(010)-oriented GaCuAu$_4$ surface in Cmmm, No. 65, 10.9 Å film; HSE06; electronic density of states near the Fermi level (within about 0.2 eV): 0.277 states/eV per atom
Ti$_4$Zr in C2/m, No. 12; r²SCAN; cell length a: 9.393 angstrom; unit-cell edge length b: 4.180 angstrom; c: 6.642 angstrom